First-principles data

With RPBE//rev-vdW-DF2, we obtain for the reaction Ru(dmpd)2* → Ru(CH3C(CH2)CHC(CH2)CH2)(dmpd)* + H* on Ru(10-15) precovered with 1.2 dmpd per nm² (1.69 nm² cell, dmpd: 2,4-dimethylpentadienyl) an E<sub>TS</sub> − E(gas-phase reactant) of 1.41 eV.